Sr$_2$HfTe$_4$ in Pbam was studied in DFT (PBEsol), where its shear modulus (Hill average) equals 18.64 GPa, its Young's modulus (Hill average) equals 47.83 GPa, its Poisson's ratio (Hill average) equals 0.283, its longitudinal speed of sound in a polycrystal equals 3.179 km/s and its transverse speed of sound in a polycrystal equals 1.748 km/s.
Zr$_4$CN$_3$ in Pm$\bar{3}$m was studied in DFT-LDA, where its density of states within about 0.2 eV of the Fermi level equals 0.281 states/eV per atom.
Within hybrid DFT (HSE06), MgHgSe2 in I-42d (+2% uniaxial strain along [001]) is found to have a lowest optical phonon at the zone centre (negative if imaginary) of 32.63 cm⁻¹.
Within hybrid DFT (HSE06), LiAuF4 in I4/mcm is found to have a lowest optical phonon at the zone centre (negative if imaginary) of -155.8 cm⁻¹.
Within DFT (r2SCAN), ordered K$_{0.5}$Na$_{0.5}$AuSe in Amm2 (remark: without LO-TO splitting) is found to have a top optical phonon of 232 cm-1.
Ba$_2$In$_6$BiSb in Amm2 was studied in hybrid DFT (HSE06), where its density of states within about 0.4 eV of the Fermi level equals 0.372 states/eV per atom and its energy of mixing from BaIn3Bi and BaIn3Sb in the I4mm structure equals 0.332 meV/atom.
ZrTiSb in P4/nmm was studied in DFT-LDA, where its energy of formation equals -0.72 eV/atom.
Within BEEF-vdW, Sn$_4$PbSi$_3$ in R3m is found to have a volume of 31.5 Å³/atom.
Within WC, FeCoSn$_4$ in I422 is found to have a density of states within about 0.4 eV of the Fermi level of 0.764 states/eV per atom, a spin polarisation near the Fermi level of -35.90 % and a largest spin moment on one atom of 1.865 μB.
ordered Cs$_{0.5}$Rb$_{0.5}$AgTe in P$\bar{3}$m1 was studied in MS-PBEl, where its energy of formation equals -0.69 eV/atom.
Ti2Al in P-62m was studied in DFT (r2SCAN), where its lattice constant a equals 5.046 Å, its lattice constant c equals 4.538 Å, its density equals 4.073 g/cm³ and its mean distance to the nearest neighbour equals 2.781 Å.
Within DFT (PBEsol), Pb$_2$LaS$_3$ in P$\bar{3}$m1 is found to have a calculated band gap of 0.00 eV.
Within hybrid DFT (HSE06), ordered YTe$_{0.5}$S$_{0.5}$ in P6$_3$/mmc is found to have a volume of 24.6 Å³/atom.
TiMnIrNi in Pmmm was studied in DFT-LDA (remark: not the ground state; doubtful: it includes the strain energy of another functional's geometry), where its energy of formation equals -0.37 eV/atom.
Within DFT (PBEsol), Rb$_2$CaZnF$_6$ in Fm$\bar{3}$m is found to have a bulk modulus of 65 GPa.
YScHf2Ag2 in P-1 was studied in hybrid DFT (HSE06), where its volume equals 22.4 Å³/atom.
Rb$_2$TlNO$_4$ in Imm2 was studied in hybrid DFT (HSE06), where its calculated band gap equals 4.31 eV.
Within hybrid DFT (HSE06), L12 TiRh$_3$ (-1.5% [111] uniaxial strain) is found to have a density of states within about 0.2 eV of the Fermi level of 0.590 states/eV per atom, a mean Fermi velocity of 5.651 10⁵ m/s, an energy relative to the unstrained cell of 4.508 meV/atom and a uniaxial stress, positive in tension of -7.122 GPa.
Within rVV10, AuAsTe in Cm (remark: without LO-TO splitting) is found to have a top optical phonon of 196 cm-1.
Within DFT (PBEsol), CsRb$_4$AgO$_2$Te in P4/mmm is found to have a mean electron mass of 0.53 m_e.
KLiS in P4/nmm was studied in DFT (PBEsol), where its volume equals 21.0 Å³/atom.
Within RPA@r2SCAN, PbB2Se3S in C2 is found to have an energy of mixing from PbB2Se4 and PbB2S4 in the I422 structure of 6.933 meV/atom.
HfW$_2$O$_8$ in P$\bar{3}$m1 was studied in rVV10 (remark: doubtful: it relaxed to a cell whose proportions differ from the given one's by over 8%), where its lowest optical phonon at the zone centre (negative if imaginary) equals 27.54 cm⁻¹.
Within PBEsol+U, MoMn$_2$O$_6$ in P$\bar{3}$1m is found to have a net moment of 0.89 μB/atom.